When Al23.5Zr9.3Si4.5O62.8 glass is calculated with r2SCAN with HSE06's shift (remark: a learned potential made the glass), the calculated Tauc gap energy ET is 5.55 eV and the optical constant n at 633 nm is 1.797.
We ran r2SCAN with HSE06's shift on GaSe glass (atomic ratio Ga:Se = 17:83) (remark: a learned potential made the glass) and found that its optical constant n at 1550 nm is 2.643.
We ran r2SCAN+rVV10 on amorphous Si19Se81 (remark: a learned potential made the glass) and found that its ρ is 3.740 g/cm3, its elastic modulus (E) is 11.5 GPa, its average coordination number Z is 2.38, its mean nearest-neighbour bond distance is 2.318 Å and its energy of formation ΔEf is -0.192 eV atom⁻¹.
We ran DFT-r2SCAN on Hf26.8Sc8.9O59.2N5.1 glass (remark: a learned potential made the glass) and found that its εs is 21.0.